First-principles data

We ran r2SCAN with semicore states on an O atom (bonded to 3 In at 2.10 to 2.15 Å) in amorphous In-Ga-Zn-O (In:Ga:Zn = 3:1:1) (quenched sample no. 8, free of defects) (remark: such values missed their lab check; a learned potential made the glass) and found that its oxygen-17 quadrupolar coupling C_Q is 3.21 MHz.
We ran LAK on r2SCAN geometries on an O atom (bonded to 4 Zn; 2.99 Å from the defect) at an O vacancy holding one H (charge -1; as H on metal; the missing O was bonded to 1 Ga and 3 Zn; nearest metals Zn at 1.7 Å, Ga at 1.9 Å, Zn at 1.9 Å, Zn at 2.0 Å and Zn at 3.5 Å) in amorphous gallium zinc oxide with an atomic Ga:Zn ratio of 1:2 (remark: such values missed their lab check; a learned potential made the glass; it may ionize in a larger cell; metals trap two of the electrons, and in HSE06 such forms are almost never as stable as charge +1) and found that its oxygen-17 quadrupolar coupling C_Q is -2.21 MHz.
When an O atom (bonded to 2 In and 2 Zn; 3.30 Å from the defect) at interstitial H (charge +1; as a hydroxyl; nearest metals Zn at 2.3 Å, Zn at 2.4 Å, In at 2.6 Å, In at 2.8 Å and In at 2.9 Å) in amorphous indium zinc oxide with an atomic In:Zn ratio of 1:3 is calculated with HSE06 on r2SCAN geometries (remark: such values missed their lab check; a learned potential made the glass), the oxygen-17 quadrupolar coupling C_Q is -2.99 MHz.
We ran LAK on r2SCAN geometries on an O atom (bonded to 2 In and 2 Zn at 2.02 to 2.16 Å) in amorphous indium zinc oxide with an atomic In:Zn ratio of 2:1 (quenched sample no. 3, free of defects) (remark: such values missed their lab check; a learned potential made the glass; the sign means little, as η is near 1) and found that its oxygen-17 quadrupolar coupling C_Q is 2.65 MHz.
We ran HSE06 on r2SCAN geometries on an O atom (bonded to 2 In, 1 Ga and 1 Zn; 2.46 Å from the defect) at an O vacancy (charge 0; the missing O was bonded to 1 In, 1 Ga and 2 Zn; nearest metals Zn at 1.8 Å, In at 1.9 Å, Zn at 1.9 Å, Ga at 2.5 Å and Zn at 3.4 Å) in amorphous In-Ga-Zn-O (In:Ga:Zn = 1:1:2) (remark: such values missed their lab check; a learned potential made the glass; the sign means little, as η is near 1) and found that its oxygen-17 quadrupolar coupling C_Q is 3.15 MHz.
When an O atom (bonded to 3 In and 1 Ga at 2.10 to 2.28 Å) in amorphous In-Ga oxide (In:Ga = 1:2) (defect-free, quenched sample 4) is calculated with r2SCAN with semicore states (remark: such values missed their lab check; a learned potential made the glass), the oxygen-17 quadrupolar coupling C_Q is 3.65 MHz.
We ran LAK on r2SCAN geometries on an O atom (bonded to 3 Zn at 1.90 to 1.94 Å) in amorphous In-Ga-Zn oxide (In:Ga:Zn = 1:1:4) (defect-free, quenched sample 5) (remark: such values missed their lab check; a learned potential made the glass) and found that its oxygen-17 quadrupolar coupling C_Q is 3.38 MHz.
We ran r²SCAN on an O atom (bonded to 4 In; 3.53 Å from the defect) at an O vacancy holding one H (charge -1; as H on metal; the missing O was bonded to 2 In and 1 Ga; nearest metals Ga at 1.9 Å, In at 2.1 Å, In at 2.3 Å, In at 3.2 Å and Ga at 3.3 Å) in amorphous indium gallium oxide with an atomic In:Ga ratio of 2:1 (remark: such values missed their lab check; a learned potential made the glass; metals trap two of the electrons, and in HSE06 such forms are almost never as stable as charge +1) and found that its oxygen-17 quadrupolar coupling C_Q is 3.20 MHz and its asymmetry parameter of the nuclear quadrupole interaction is 0.34.
We ran r²SCAN on an O atom (bonded to 3 In; 2.83 Å from the defect) at interstitial H (charge -1; as a hydroxyl; nearest metals Ga at 2.3 Å, In at 2.7 Å, In at 2.8 Å, In at 2.9 Å and In at 3.1 Å) in amorphous indium gallium oxide with an atomic In:Ga ratio of 3:1 (remark: such values missed their lab check; a learned potential made the glass; metals trap two of the electrons, and in HSE06 such forms are almost never as stable as charge +1; includes a lasting rearrangement of the glass) and found that its oxygen-17 quadrupolar coupling C_Q is 5.58 MHz and its asymmetry parameter of the nuclear quadrupole interaction is 0.44.
We ran r2SCAN with semicore states on an O atom (bonded to 4 In at 2.13 to 2.39 Å) in amorphous In-Ga-Zn-O (In:Ga:Zn = 10:1:1) (quenched sample no. 6, free of defects) (remark: such values missed their lab check; a learned potential made the glass) and found that its oxygen-17 quadrupolar coupling C_Q is 2.02 MHz.
When an O atom (bonded to 3 Ga; 3.64 Å from the defect) at an O vacancy holding one H (charge -1; as H on metal; the missing O was bonded to 3 Ga; nearest metals Ga at 1.9 Å, Ga at 2.0 Å, Ga at 2.2 Å, Ga at 3.0 Å and Ga at 3.2 Å) in amorphous Ga2O3 is calculated with LAK on r2SCAN geometries (remark: such values missed their lab check; a learned potential made the glass; metals trap two of the electrons), the oxygen-17 quadrupolar coupling C_Q is 4.99 MHz.
We ran r²SCAN on an O atom (bonded to 2 In and 1 Ga; 2.46 Å from the defect) at interstitial H (charge -1; as H on metal; nearest metals Ga at 1.8 Å, In at 1.9 Å, Ga at 2.2 Å, Ga at 3.2 Å and Ga at 3.3 Å) in amorphous In-Ga-Zn-O (In:Ga:Zn = 1:4:1) (remark: such values missed their lab check; a learned potential made the glass; usually not the lowest form at this charge; includes a lasting rearrangement of the glass) and found that its oxygen-17 quadrupolar coupling C_Q is 5.66 MHz and its asymmetry parameter of the nuclear quadrupole interaction is 0.20.
We ran LAK on r2SCAN geometries on an O atom (bonded to 1 Ga and 3 Zn; 3.54 Å from the defect) at interstitial H (charge +1; as a hydroxyl; nearest metals Zn at 2.4 Å, Zn at 2.6 Å, Zn at 3.1 Å, Ga at 3.1 Å and Zn at 3.1 Å) in amorphous gallium zinc oxide with an atomic Ga:Zn ratio of 1:5 (remark: such values missed their lab check; a learned potential made the glass) and found that its oxygen-17 quadrupolar coupling C_Q is 1.83 MHz.
We ran LAK on r2SCAN geometries on an O atom (bonded to 3 Ga; 3.91 Å from the defect) at an O vacancy (charge 0; the missing O was bonded to 3 Ga; nearest metals Ga at 1.5 Å, Ga at 1.8 Å, Ga at 2.4 Å, Ga at 2.9 Å and In at 3.6 Å) in amorphous indium gallium oxide with an atomic In:Ga ratio of 1:5 (remark: such values missed their lab check; a learned potential made the glass) and found that its oxygen-17 quadrupolar coupling C_Q is 3.90 MHz.
When an O atom (bonded to 1 Ga and 2 Zn; 3.02 Å from the defect) at an O vacancy (charge 0; the missing O was bonded to 2 Ga and 1 Zn; nearest metals Ga at 1.4 Å, Zn at 1.7 Å, Ga at 1.8 Å, Zn at 3.3 Å and Ga at 3.5 Å) in amorphous gallium zinc oxide with an atomic Ga:Zn ratio of 2:1 is calculated with HSE06 on r2SCAN geometries (remark: such values missed their lab check; a learned potential made the glass), the oxygen-17 quadrupolar coupling C_Q is 5.26 MHz.
We ran LAK on r2SCAN geometries on an O atom (bonded to 4 Zn; 2.84 Å from the defect) at an O vacancy holding one H (charge -1; as H on metal; the missing O was bonded to 1 In and 2 Zn; nearest metals Zn at 1.2 Å, In at 1.8 Å, Zn at 2.0 Å, Zn at 3.2 Å and Zn at 3.3 Å) in amorphous In-Ga-Zn-O (In:Ga:Zn = 2:1:3) (remark: such values missed their lab check; a learned potential made the glass; it may ionize in a larger cell; metals trap two of the electrons, and in HSE06 such forms are almost never as stable as charge +1) and found that its oxygen-17 quadrupolar coupling C_Q is 1.26 MHz.